Computed values

Y5Rh2Ag (space group I4/mcm); r²SCAN; width of hyperbolic range 0.00 eV; mean interband ε2 from 800 to 2500 nm 42
Ca3Mg9Zn2 (space group Immm); r²SCAN; width of hyperbolic range 0.00 eV; mean interband ε2 from 800 to 2500 nm 42
Au6Ga2Sn (space group C2/m); r²SCAN; width of hyperbolic range 0.00 eV; mean interband ε2 from 800 to 2500 nm 49
Y2AuZn (space group Pm); r²SCAN; width of hyperbolic range 0.00 eV; mean interband ε2 from 800 to 2500 nm 39
Ba2Mg3Ag (space group R-3m); r²SCAN; width of hyperbolic range 0.00 eV; mean interband ε2 from 800 to 2500 nm 36
LaIrGe (space group P63/mmc); r²SCAN; width of hyperbolic range 0.00 eV; mean interband ε2 from 800 to 2500 nm 34
SrMgPt (space group Pnma); r²SCAN; width of hyperbolic range 0.00 eV; mean interband ε2 from 800 to 2500 nm 30
Ba2PtAg3Sn4 (space group P-4m2); r²SCAN; width of hyperbolic range 0.00 eV; mean interband ε2 from 800 to 2500 nm 28
Ti3Zn2 (space group I4/mmm); r²SCAN; width of hyperbolic range 0.00 eV; mean interband ε2 from 800 to 2500 nm 35
Ni2InTe3 (space group P-3m1); r2SCAN+rVV10; width of hyperbolic range 0.00 eV; mean interband ε2 from 800 to 2500 nm 42
BaNbS3 (space group P6_3/mmc); r²SCAN; width of hyperbolic range 0.40 eV; mean interband ε2 from 800 to 2500 nm 4.1
CaPd2Al2 (space group P4/nmm); r²SCAN; width of hyperbolic range 0.00 eV; mean interband ε2 from 800 to 2500 nm 47
Au2SnTe (space group P21/m); r2SCAN+rVV10; width of hyperbolic range 0.46 eV; mean interband ε2 from 800 to 2500 nm 34
Ta2Nb3Mo2 (space group C2/m); r²SCAN; width of hyperbolic range 0.00 eV; mean interband ε2 from 800 to 2500 nm 46
Sc2RuAu (space group P4/mmm); r²SCAN; width of hyperbolic range 0.00 eV; mean interband ε2 from 800 to 2500 nm 20
Ca2Pt4CuGe3 (space group P-4m2); r²SCAN; width of hyperbolic range 0.00 eV; mean interband ε2 from 800 to 2500 nm 33
ScZr2Rh (space group P4mm); r²SCAN; width of hyperbolic range 0.00 eV; mean interband ε2 from 800 to 2500 nm 43
La2MgAu3Ga4 (space group P-4m2); r²SCAN; width of hyperbolic range 0.00 eV; mean interband ε2 from 800 to 2500 nm 27
Ba3Sc2O7 (space group I4/mmm); r²SCAN; width of hyperbolic range 0.00 eV; mean interband ε2 from 800 to 2500 nm 4.7
ordered Mg0.5Zn0.5Ni (space group I4/mmm); r²SCAN; width of hyperbolic range 0.00 eV; mean interband ε2 from 800 to 2500 nm 25
Ba4Cu3In (space group Pmm2); r²SCAN; width of hyperbolic range 0.00 eV; mean interband ε2 from 800 to 2500 nm 26
CaSn3 (space group P4mm); r²SCAN; width of hyperbolic range 0.00 eV; mean interband ε2 from 800 to 2500 nm 101
Sr2Au6GaSi (space group R-3m); r²SCAN; width of hyperbolic range 0.00 eV; mean interband ε2 from 800 to 2500 nm 33
BaNiIrSi2 (space group I-4m2); r²SCAN; width of hyperbolic range 0.00 eV; mean interband ε2 from 800 to 2500 nm 28
Mg2PtCu (space group I-4m2); r²SCAN; width of hyperbolic range 0.00 eV; mean interband ε2 from 800 to 2500 nm 17
Sr2InBi4 (space group I4/mmm); r2SCAN+rVV10; width of hyperbolic range 0.07 eV; mean interband ε2 from 800 to 2500 nm 31
Mg2NbRh2 (space group Cmmm); r²SCAN; width of hyperbolic range 0.00 eV; mean interband ε2 from 800 to 2500 nm 34
ordered AgGa0.25Al1.75 (space group P-3m1); r²SCAN; width of hyperbolic range 0.00 eV; mean interband ε2 from 800 to 2500 nm 80
LiAg2ZnCl6 (space group P1); r²SCAN; width of hyperbolic range 0.35 eV; mean interband ε2 from 800 to 2500 nm 1.4
PtAuIn (space group Pmc2_1); r²SCAN; width of hyperbolic range 0.14 eV; mean interband ε2 from 800 to 2500 nm 13
Sr3RhCu (space group P2_1/m); r²SCAN; width of hyperbolic range 0.00 eV; mean interband ε2 from 800 to 2500 nm 22
Y2AgS (space group Cmcm); r²SCAN; width of hyperbolic range 0.00 eV; mean interband ε2 from 800 to 2500 nm 32